Compound	Symmetry	System	Functional	Remark	Calculated bandgap [eV]	expt.
Bi1 Ga1 O3	#8	-	TM	-	2.01	-
Mo1 N1 Ta1	#129	-	r²SCAN	-	0.00	-
Al2 C3 N6	#167	-	M05-2X	-	7.05	-
Hf3 La1	#65	-	HSE06	-	0.00	-
As1 Be2 Li2 P1	#99	-	r²SCAN	-	1.45	-
molybdenum(III) chloride	#167	-	evGW0@r2SCAN	not the ground state; doubtful: differences from other cells or methods may come from unequal k-meshes, smearings or other settings	2.76	-
ErSeF	P4/nmm	-	HSE06	-	0.00	-
delta-yttrium(II) hydride	-	-	AM05	-	0.00	-
Ba2SrTe3	P-3m1	-	HSE06	-	2.33	-
SrPbAlNbO6	F-43m	-	evGW@r2SCAN	-	4.67	-
8H-SiC	P63mc	+3% uniaxial strain along [0001]	HSE06	-	2.56	unstrained SiC (8H, P63mc): band gap 2.86 eV (indirect, exciton gap)
Pd4 Ti1	#87	-	mBEEF	-	0.00	-